Simulation summary

* MnNi (Cmmm): PBEsol (remark: doubtful) net magnetic moment μ 0.74 μB per atom